First-principles data

Within ωB97X-D3(BJ), gaseous SeMe(NHtBu)⁻ (doublet, in loosely held pieces, anion of: (tert-butylamido)(methyl)selenium) (remark: the ion is at best metastable) is found to have a distance between the closest pair of selenium and carbon atoms of 1.966 angstrom and a Se–N distance of 3.730 angstrom.